formula  symmetry  system  method  remark  result
tetragonal La2Pt4GaSi3  P-4m2  -  r2SCAN meta-GGA  -  absorption of a small sphere in water (400 to 700 nm) 22 μm²/μm³; absorption of a small sphere in water (700 to 1350 nm) 6.8 μm²/μm³
orthorhombic RbInTe  Cmcm  -  r²SCAN+rVV10  -  energy of formation -0.82 eV/atom
tetragonal LiTl2MnF6  I4/mmm  -  r²SCAN+U  -  mean electron mass 6.50 m_e
monoclinic Zr2CoAs  P21/m  -  r2SCAN meta-GGA  metallic, and in good metals electrons carry most of the heat  bulk over shear modulus 1.71; longitudinal sound speed 5.75 km/s; transverse sound speed 3.30 km/s; mean sound speed 3.66 km/s; Debye temperature 418 K; minimum lattice thermal conductivity 1.0 W/(m K)
monoclinic Pd8Si2Se  C2/m  -  r2SCAN meta-GGA  -  absorption of a small sphere in water (400 to 700 nm) 18 μm²/μm³; absorption of a small sphere in water (700 to 1350 nm) 5.8 μm²/μm³
cubic Cs2PbGeBr6  Fm-3m  -  r²SCAN+rVV10  -  mean Bader basin volume (Cs) 42.2 Å³; mean Bader basin volume (Pb) 23.8 Å³; mean Bader basin volume (Ge) 16.6 Å³; mean Bader basin volume (Br) 40.2 Å³
orthorhombic NbNiSi  Pnma  -  r2SCAN meta-GGA  -  quadrupole coupling size (Ni) 7.46 MHz; highest NQR line (Ni) 3.73 MHz; field gradient Vzz (Si) 1.82 ×10²¹ V/m²; field gradient's asymmetry (Si) 0.04
orthorhombic Sr2PdSn6  Amm2  recoil-free γ-ray resonance absorption by tin-119  r2SCAN meta-GGA  -  mean isomer shift against CaSnO3 or SnO2 2.16 mm/s
orthorhombic SrCa2Zn4  Immm  -  r2SCAN meta-GGA  -  field gradient Vzz (Sr) -1.45 ×10²¹ V/m²; field gradient's asymmetry (Sr) 0.93; quadrupole coupling size (Sr) 10.7 MHz; highest NQR line (Sr) 1.65 MHz; field gradient Vzz (Ca) -0.39 ×10²¹ V/m²; field gradient's asymmetry (Ca) 0.67
CsAu(N3)4  C2/c  -  r2SCAN meta-GGA  -  electron density of states mass 5.4 m_e; effective density of conduction states at 300 K 3.2e+20 per cm³; distance to the next conduction band 0.00 eV; hole mass 14 m_e; hole density of states mass 12 m_e; effective density of valence states at 300 K 1.1e+21 per cm³
tetragonal La2Pd3CuZn4  P-4m2  -  r2SCAN meta-GGA  -  field gradient Vzz (La) 1.99 ×10²¹ V/m²; field gradient's asymmetry (La) 0.31; quadrupole coupling size (La) 9.93 MHz; highest NQR line (La) 2.11 MHz; field gradient Vzz (Cu) 2.40 ×10²¹ V/m²; field gradient's asymmetry (Cu) 0.00
CaY3Ga2  Pmc21  -  r2SCAN meta-GGA  -  energy of formation -0.48 eV/atom